{"formula": "SiH3SiH2* ⟶ SiH3* + SiH2* dissociation on the mixed Ru/Si-terminated (110) facet of RuSi (CsCl type)", "xc": "rev-vdW-DF2", "remark": "this method missed its lab check; a bond is so stretched that an adsorbate may be little more than its pieces", "activation barrier from the adsorbed reactant [eV]": 0.89}
{"formula": "Ir(CH3C(O)CC(CH3)O)* → Ir* + CH3C(O)CC(CH3)O* on Ir(111)", "xc": "rev-vdW-DF2", "remark": "this method missed its lab check", "activation barrier from the adsorbed reactant [eV]": 0.93}
{"formula": "reaction Hf(HN(CH3)2)(N(CH3)2)2(NH)* → Hf(N(CH3)2)2(NH)* + HN(CH3)2* on Hf/N-terminated HfN(100)", "xc": "r²SCAN+rVV10//rev-vdW-DF2", "remark": "the same calculation in rev-vdW-DF2 missed its lab check; the program warned about an electronic state", "activation barrier from the adsorbed reactant [eV]": 1.17}
{"formula": "the reaction Al(N(CH3)2)I* → Al(N(CH3)2)* + I* on Al-terminated Al3Ta(110)", "xc": "optB88-vdW//rev-vdW-DF2", "remark": "the same calculation in rev-vdW-DF2 missed its lab check; the top lies below the separated reactants or products", "activation barrier from the adsorbed reactant [eV]": 0.64}
{"formula": "reaction TaNCl* → TaN* + Cl* on N-terminated ε-TaN(10-11)", "xc": "RPBE//rev-vdW-DF2", "activation barrier from the adsorbed reactant [eV]": 0.61}
{"formula": "reaction chd* → cyclo[CH2CHCHCHCHCH]* + H* on Si-terminated C54-TiSi2(111)", "case": "chd: 1,3-cyclohexadiene", "xc": "rev-vdW-DF2", "remark": "this method missed its lab check", "activation barrier from the adsorbed reactant [eV]": 0.74, "energy of the transition state relative to the gas-phase reactant [eV]": -0.12}
{"formula": "the reaction AlH(N(CH3)2)* → AlH* + N(CH3)2* on W(110)", "xc": "RPBE//rev-vdW-DF2", "activation barrier from the adsorbed reactant [eV]": 0.66}
{"formula": "loss of one O atom from adsorbed CHCO to the Ru(0001) surface, leaving CHC* and O*", "xc": "optB88-vdW//rev-vdW-DF2", "remark": "the same calculation in rev-vdW-DF2 missed its lab check", "activation barrier from the adsorbed reactant [eV]": 1.25}
{"formula": "the reaction CH2NH* → CHNH* + H* on Al/Co-terminated CoAl(110)", "xc": "optB88-vdW//rev-vdW-DF2", "remark": "the same calculation in rev-vdW-DF2 missed its lab check", "activation barrier from the adsorbed reactant [eV]": 0.09, "energy of the transition state relative to the gas-phase reactant [eV]": -1.78}
{"formula": "bond scission of adsorbed SiCl3OH that gives SiCl3* and OH* on the Si-terminated (110) surface of Mo3Si", "xc": "RPBE//rev-vdW-DF2", "remark": "the barrier may be too low, as DFT didn't follow the whole path; DFT didn't follow the whole path; the reactant is unbound in this method, so this means little", "activation barrier from the adsorbed reactant [eV]": 0.60}
{"formula": "Rh(cyclo-CH2CHCHCHCHCH)* → Rh* + cyclo-CH2CHCHCHCHCH* on Rh(111)", "xc": "optB88-vdW//rev-vdW-DF2", "remark": "the same calculation in rev-vdW-DF2 missed its lab check; DFT didn't follow the whole path", "activation barrier from the adsorbed reactant [eV]": 0.79}
{"formula": "the reaction MoOCl2* → MoCl2* + O* on Mo/Si-terminated tetragonal MoSi2(110)", "xc": "optB88-vdW//rev-vdW-DF2", "remark": "the same calculation in rev-vdW-DF2 missed its lab check", "activation barrier from the adsorbed reactant [eV]": 0.80}
{"formula": "elementary step CH2NH* → CH2N* + H* at the Al/Ir-terminated (110) surface of IrAl", "xc": "rev-vdW-DF2", "remark": "this method missed its lab check", "activation barrier from the adsorbed reactant [eV]": 1.14, "energy of the transition state relative to the gas-phase reactant [eV]": -0.52}
{"formula": "reaction Al(N(CH3)2)3I* → Al(N(CH3)2)2I* + N(CH3)2* on Al-terminated γ-TiAl(110)", "xc": "RPBE//rev-vdW-DF2", "activation barrier from the adsorbed reactant [eV]": 0.57}
{"formula": "the reaction tmm* → CH2CCH2* + CH2* on Cu(111)", "case": "tmm: trimethylenemethane", "xc": "optB88-vdW//rev-vdW-DF2", "remark": "the same calculation in rev-vdW-DF2 missed its lab check; the saddle has no imaginary mode on a rigid slab", "activation barrier from the adsorbed reactant [eV]": 2.10}
{"formula": "elementary step CH3O* → CH3* + O* at the Al/Sc-terminated (111) surface of Al3Sc", "xc": "optB88-vdW//rev-vdW-DF2", "remark": "the same calculation in rev-vdW-DF2 missed its lab check", "activation barrier from the adsorbed reactant [eV]": 0.96}
{"formula": "dissociation of adsorbed cyclo[CH(SiI2)CHCHCHCH] into adsorbed Cp and SiI2 on Si-terminated IrSi(011) (lattice parameters b < a < c)", "xc": "rev-vdW-DF2", "remark": "this method missed its lab check", "activation barrier from the adsorbed reactant [eV]": 0.66}
{"formula": "reaction CH* → C* + H* on Ni-terminated δ-Ni2Si(100) (axes b < a < c)", "xc": "rev-vdW-DF2", "remark": "this method missed its lab check", "activation barrier from the adsorbed reactant [eV]": 1.14}
{"formula": "elementary step CH3C(CH2)CH3* → CH3C(CH2)CH2* + H* at the N/Ti-terminated (100) surface of TiN", "xc": "optB88-vdW//rev-vdW-DF2", "remark": "the same calculation in rev-vdW-DF2 missed its lab check", "activation barrier from the adsorbed reactant [eV]": 1.22, "energy of the transition state relative to the gas-phase reactant [eV]": 0.46}
{"formula": "loss of one H atom from adsorbed CH2CHCC to the Mo(321) surface, leaving CHCHCC* and H*", "xc": "RPBE//rev-vdW-DF2", "activation barrier from the adsorbed reactant [eV]": 0.63}
{"formula": "the reaction COOH* → CO2* + H* on Si-terminated NiSi2(111)", "xc": "optB88-vdW//rev-vdW-DF2", "remark": "the same calculation in rev-vdW-DF2 missed its lab check", "activation barrier from the adsorbed reactant [eV]": 0.87}
{"formula": "loss of one H atom from adsorbed CH3C(CH)N to the surface, forming CH2C(CH)N* and H*, on Si-terminated CoSi2(111)", "xc": "RPBE//rev-vdW-DF2", "activation barrier from the adsorbed reactant [eV]": 1.32}
{"formula": "the reaction SiClN(CH3)2* → N(CH3)2* + SiCl* on Si-terminated tetragonal WSi2(112)", "xc": "rev-vdW-DF2", "remark": "this method missed its lab check", "activation barrier from the adsorbed reactant [eV]": 0.10}
{"formula": "reaction MoO* → Mo* + O* on Mo/N-terminated β-Mo2N(001)", "xc": "rev-vdW-DF2", "remark": "this method missed its lab check; the saddle has no imaginary mode on a rigid slab", "activation barrier from the adsorbed reactant [eV]": 1.17}
{"formula": "elementary step SiCl2CH3* + * → CH3* + SiCl2* on Ni(111)", "xc": "optB88-vdW//rev-vdW-DF2", "remark": "the same calculation in rev-vdW-DF2 missed its lab check", "activation barrier from the adsorbed reactant [eV]": 0.80}
{"formula": "NiSi(010) surface step HCO(ad) → CH(ad) + O(ad) (Ni/Si-terminated, cell edges b < a < c)", "xc": "rev-vdW-DF2", "remark": "this method missed its lab check", "activation barrier from the adsorbed reactant [eV]": 1.02}
{"formula": "reaction Ni(acac)2* → Ni(CH3C(O)CC(CH3)O)(acac)* + H* on Al/Ni-terminated NiAl(110) precovered with 21.9 Ni per nm²", "case": "1.64 nm² cell, acac: acetylacetonate", "xc": "optB88-vdW//rev-vdW-DF2", "remark": "the same calculation in rev-vdW-DF2 missed its lab check on clean surfaces' barriers; the program warned about an electronic state; the surface itself rearranges", "activation barrier from the adsorbed reactant [eV]": 1.47}
{"formula": "reaction Al(C2H5)2(acac)* → Al(C2H5)(acac)* + C2H5* on Al/Rh-terminated RhAl(110)", "case": "acac: acetylacetonate", "xc": "r²SCAN+rVV10//rev-vdW-DF2", "remark": "the same calculation in rev-vdW-DF2 missed its lab check; DFT didn't follow the whole path", "activation barrier from the adsorbed reactant [eV]": 0.28, "energy of the transition state relative to the gas-phase reactant [eV]": -1.70}
{"formula": "reaction SiH3N(CH3)2* → SiH2N(CH3)2* + H* on Co/Si-terminated CoSi(100) precovered with 1.3 iPr-amd per nm²", "case": "1.56 nm² cell, iPr-amd: N,N'-diisopropylacetamidinate", "xc": "rev-vdW-DF2", "remark": "this method missed its lab check on clean surfaces' barriers; it may split as it lands", "activation barrier from the adsorbed reactant [eV]": 0.06}
{"formula": "reaction Ti(CH3)(Cp)* → Ti(CH3)* + (Cp)* on Si-terminated TiSi(210) (axes b < c < a)", "xc": "optB88-vdW//rev-vdW-DF2", "remark": "the same calculation in rev-vdW-DF2 missed its lab check; the saddle has no imaginary mode on a rigid slab; DFT didn't follow the whole path", "activation barrier from the adsorbed reactant [eV]": 1.71}
{"formula": "loss of one Cl atom from adsorbed AlClF2 to the surface, forming AlF2* and Cl*, on Al-terminated RuAl(100)", "xc": "r²SCAN+rVV10//rev-vdW-DF2", "remark": "the same calculation in rev-vdW-DF2 missed its lab check", "activation barrier from the adsorbed reactant [eV]": 1.26, "energy of the transition state relative to the gas-phase reactant [eV]": -1.81}
{"formula": "the reaction SiH3N(CH3)2* → SiH2N(CH3)2* + H* on Si-terminated TaSi2(10-12)", "xc": "optB88-vdW//rev-vdW-DF2", "remark": "the same calculation in rev-vdW-DF2 missed its lab check", "activation barrier from the adsorbed reactant [eV]": 0.12, "energy of the transition state relative to the gas-phase reactant [eV]": -1.36}